{"formula": "Ta₃Mo₂C₅", "sg": "Immm, #71", "xc": "r2SCAN+SOC", "D(E) averaged from about 0.2 eV below to about 0.2 eV above EF [states/eV per atom]": 0.439}
{"formula": "ordered InAs₀.₂₅Sb₀.₇₅", "sg": "R3m, #160", "xc": "DFT-PBE", "remark": "doubtful", "D(E) averaged from about 0.2 eV below to about 0.2 eV above EF [states/eV per atom]": 0.044}
{"formula": "ordered Sn₀.₂₅Si₀.₇₅", "sg": "R3m, #160", "case": "at the lattice parameters of GeSi₃", "xc": "revTPSS", "D(E) averaged from about 0.2 eV below to about 0.2 eV above EF [states/eV per atom]": 0.085}
{"formula": "TaMo", "sg": "Cmmm", "xc": "rev-vdW-DF2", "D(E) averaged from about 0.2 eV below to about 0.2 eV above EF [states/eV per atom]": 0.686, "Fermi velocity averaged over the Fermi surface [10⁵ m/s]": 6.851}
{"formula": "Cu₇In₃", "sg": "C2, #5", "case": "uniaxially strained by +2% along [010]", "xc": "DFT-PBEsol", "D(E) averaged from about 0.2 eV below to about 0.2 eV above EF [states/eV per atom]": 0.264}
{"formula": "ordered Si₀.₅Sn₀.₅", "sg": "Pm, #6", "xc": "DFT (LDA)", "remark": "doubtful", "D(E) averaged from about 0.2 eV below to about 0.2 eV above EF [states/eV per atom]": 0.044}
{"formula": "HfZrTiN₃", "sg": "P3m1, #156", "xc": "AM05", "D(E) averaged from about 0.2 eV below to about 0.2 eV above EF [states/eV per atom]": 0.334}
{"formula": "TiTa₂NbC₄", "sg": "Cmmm, #65", "case": "shear strain of +2.25% between the [100] and [001] directions", "xc": "DFT-PBEsol", "D(E) averaged from about 0.2 eV below to about 0.2 eV above EF [states/eV per atom]": 0.335, "energy difference ΔE with respect to the unstrained lattice [meV atom⁻¹]": 4.913, "shear component of the stress tensor [GPa]": 6.539}